DFT results

We ran HSE06 on a learned potential's paths on O diffusing interstitially in pyrochlore Y2Mn2O7 (path: the easiest) and found that its barrier height for migration is 1.24 eV. When a disordered solid solution of Mn0.733Ga0.267Ni [Pm-3m, cubic] is calculated with DFT-r2SCAN (remark: The cell didn't keep the structure that is given, since it was strained by 5%, so its values are those of a distorted form), the ΔH_f is -0.32 eV/atom. We ran r2SCAN+rVV10 on EuAu3(CN)6·3H2O(10-11) surface [P63/mcm, hexagonal] (top layer H (out of EuCHO), then H, a half-occupied layer of N, O (out of NO), a half-occupied layer of C, 0.5 Au (out of 3 Au), a half-occupied layer of C, N (out of NO), a half-occupied layer of N, H, H (out of CH), EuCO (out of EuCHO), H, H, NO (out of N2O) and C) and found that its work function φ is 5.38 eV. When the (100) surface of PuSbTe [P4/nmm] (ending in PuSbTe over PuSbTe) is calculated with r2SCAN+rVV10, the surface relaxation Δz of the outer Pu atoms (relative to the slab center, outward positive) is -0.33 Å, the surface relaxation Δz of the outer Sb atoms (relative to the slab center, outward positive) is -0.03 Å and the surface relaxation Δz of the outer Te atoms (relative to the slab center, outward positive) is 0.20 Å. When the Co_{Mg} defect in Mg3ZnO4 [Cm, monoclinic] (crystallographic site 2a located at 0.25, 0, 0.92) is calculated with DFT-HSE06, the charge-state transition level (+/0) referenced to the VBM is 1.51 eV and the charge-state transition level (+/0) under the CBM is 2.81 eV. When a random alloy of HfSe1.875S1.125 [P21/m] is calculated with DFT-HSE06, the computed band gap is 1.39 eV. We ran DFT-r2SCAN on the (100) surface of ErMn4Al8 [I4/mmm] (ending in Al over Al and 4 Mn) and found that its work function φ is 4.46 eV. When N on Te's site in BaGaAlTe4 [P4/nbm] (in the growth that favours it most) is calculated with r2SCAN+rVV10 with HSE06 band edges (remark: further charges may be stable), the E_f(q = 0, E_F = E_VBM) is 4.09 eV and the E_f(q = -1, E_F = E_VBM) is 4.56 eV. When Ca2CuGe2(20-1) surface [C2/m, monoclinic] (top layer Ca, then CaGe) is calculated with DFT-r2SCAN, the work function φ is 2.74 eV. When the (100) surface of Y2Fe2Si2C [C2/m] (ending in half a plane of Y over C and, on the other side, ending in half a plane of Y over Si) is calculated with DFT-r2SCAN, the γ_avg is 2.04 J/m2 and the mean tensile surface stress τ (in-plane average) is 1.1 N/m. When Cu migration by the interstitial mechanism in Cu3N [Pm-3m] (charge: 1, path: the easiest) is calculated with r2SCAN on a learned potential's paths, the barrier height for migration is 1.00 eV. We ran r2SCAN+rVV10 with HSE06 band edges on the Sb_{Al} defect in Ga2AlSb3 [I-4m2, tetragonal] (in the growth environment that most promotes this defect) and found that its E_f(q = +2, E_F = E_VBM) is 0.59 eV, its E_f(q = +1, E_F = E_VBM) is 0.91 eV, its E_f(q = 0, E_F = E_VBM) is 1.67 eV, its E_f(q = -1, E_F = E_VBM) is 2.88 eV, its E_f(q = -2, E_F = E_VBM) is 4.18 eV and its E_f(q = -3, E_F = E_VBM) is 5.66 eV. We ran DFT-r2SCAN on Ca5CuO6(10-1) surface [C2/m, monoclinic] (top layer O, then Ca5CuO4) and found that its surface formation energy is 0.77 J/m2. When the (100) surface of Fe7Pt [Im-3m] (ending in 4 Fe over Fe3Pt) is calculated with DFT-r2SCAN, the work function φ is 3.64 eV. When Ga4As3P(210) surface [P-43m, cubic] (top layer a half-occupied layer of As, then 2 Ga, from the bulk band edges) is calculated with DFT-r2SCAN, the ionization energy is 4.98 eV. We ran r2SCAN+rVV10 on NbV2S6 [C2/m, monoclinic] and found that its monolayer total magnetic moment is 2.65 μB per formula unit, its monolayer thickness between outermost atomic centers is 2.95 Å, its relaxation strain of the exfoliated layer is 0.0 %, its basal spacing of the crystal is 5.97 Å and its distance of closest approach between atoms of different layers is 3.52 Å.